Calculated properties

Compound; Space group; Case; Theory; Remark; Integrated spin magnetization in the atom's Voronoi volume [electrons]
β-Si₃N₄; P6₃/m, hexagonal; substitutional Ge impurity at the N site (Ge_N), charge 0, spin 1/2, on the N site with 3 Si at a mean 1.73 Å, about C3h symmetry, nucleus: Si with 4 N at 1.71 to 1.74 Å, 3.98 Å from the atom with the most spin, mean of 6 alike; r2SCAN on HSE06 geometries; this charge is never the stable one; 0.001
low quartz (SiO₂); -; substitutional Cu impurity at the Si site (Cu_Si), charge +1, spin 2, about C2 symmetry, nucleus: Cu with 4 O at 1.74 to 1.99 Å, part of the defect and with the most spin; r2SCAN on HSE06 geometries; a lower, rearranged state exists; 0.946
c-Si; -; Ge-N pair (Ge_Si–Nᵢ), charge 0, spin 1/2, about Cs symmetry, nucleus: Si with 1 N at 1.76 Å, 2 Si at 2.33 Å and 1 Ge at 2.49 Å, 3.0 Å from the atom with the most spin; r2SCAN on HSE06 geometries; -; 0.016
ferroelectric orthorhombic HfO₂; -; substitutional Si impurity at the Hf site (Si_Hf), charge -1, spin 1/2, about C1 symmetry, nucleus: O with 1 Si at 1.68 Å and 2 Hf at 2.17 to 2.22 Å, 1.68 Å from the atom with the most spin; r2SCAN on HSE06 geometries; the electron may be partly the host's own; 0.064
4H-SiC; P63mc; Mn on Si's site, 4H polytype, charge 0, spin 3/2, on the hexagonal site of Si, about C3v symmetry, nucleus: C with 3 Si at 1.84 to 1.85 Å and 1 Mn at 2.00 Å, 2.0 Å from the atom with the most spin; r2SCAN on HSE06 geometries; may be spin-contaminated; 0.076
monoclinic HfZrO₄; Pc, monoclinic; substitutional Ti impurity at the Hf site (Ti_Hf), polar orthorhombic phase, Hf and Zr in alternate (001) planes, charge -2, spin 1, about C1 symmetry, nucleus: Ti with 7 O at 2.15 to 2.41 Å, part of the defect and with the most spin; PBEsol on HSE06 geometries; -; 1.390
zincite (ZnO); -; F-vacancy pair (F_O–V_Zn), charge +1, spin 1, about Cs symmetry, nucleus: F with 3 Zn at 2.05 to 2.06 Å, part of the defect, 3.61 Å from the atom with the most spin; PBEsol on HSE06 geometries; -; 0.002
hexagonal GaN; -; antisite Ga on the N sublattice (Ga_N), charge +2, spin 1, about C3v symmetry, nucleus: N with 4 Ga at 1.92 to 1.95 Å, 6.41 Å from the atom with the most spin, mean of 6 alike; r2SCAN on HSE06 geometries; -; 0.010